Simulation summary

| Crystal | Symmetry | System | Method | Remark | Substitutional energy [eV] |
|---|---|---|---|---|---|
| In4GaAlSb6 | C2 | Tl on the In site (site 1 of 4), 1 out of 12 | HSE06 hybrid DFT | doubtful: it includes the strain energy of another functional's geometry | 0.34 |
| GaAl4As3Sb2 | I-4m2 | Ge substituting for Al (site 1 of 2), 1 in 20 | r2SCAN meta-GGA | doubtful | 1.68 |
| Ir2CoGa4 | R-3m | Ru on the Ir site, 1 out of 8 | GAM | doubtful: it includes the strain energy of another functional's geometry | 0.55 |
| A15 Nb3Pt | Pm-3n | Zn on the Pt site, 1 out of 8 | r2SCAN meta-GGA | - | 1.31 |
| MgPd9Zn2 | P4/mmm | Hg on the Zn site, 1 out of 8 | HSE06 hybrid DFT | doubtful: it includes the strain energy of another functional's geometry | 0.72 |
| Sn3Ge5 | Pmm2 | Al on the Sn site (site 1 of 3), 1 out of 12 | r2SCAN meta-GGA | - | -0.09 |
| SnSiGe2 | P3m1 | As on the Ge site (site 2 of 8), 1 out of 24 | TPSS | doubtful: it includes the strain energy of another functional's geometry | 0.22 |
| Cu3PSe4 | I-42m | Ge on the P site, 1 out of 4 | HSE06 hybrid DFT | doubtful: it includes the strain energy of another functional's geometry | -0.35 |
| La2Cu9Mn3P7 | P-6 | Sb substituting for P (next to 3 Cu and 6 Mn), 1 in 14 | DFT (PBEsol) | not the ground state | 1.35 |
| ZrB2 | P-3m1 | Pd on the Zr site, 1 out of 18 | DFT (PBEsol) | - | 5.20 |
| La4PtSeS2 | P2/m | P on the S site (site 1 of 2), 1 out of 8 | r2SCAN meta-GGA | - | 1.21 |
| V5Mo3 | P4/mmm | Nb on the Mo site (site 2 of 2), 1 out of 12 | MACE-MPA-0 (machine-learned potential) | - | 0.51 |
| Zr3Te | P4/mmm | P on the Te site, 1 out of 8 | HSE06 hybrid DFT | - | -0.34 |
| Cu3AsSe4 | P-43m | Sb on the As site, 1 out of 8 | r2SCAN+SOC | doubtful: it includes the strain energy of another functional's geometry | -0.33 |
| TaNb2Rh3 | P4/mmm | W substituting for Ta, 1 in 4 | HSE06 hybrid DFT | - | 0.83 |
| Cd2HgZnS4 | Pm | Cu on the Hg site, 1 out of 4 | SevenNet-l3i5 (machine-learned potential) | - | 0.05 |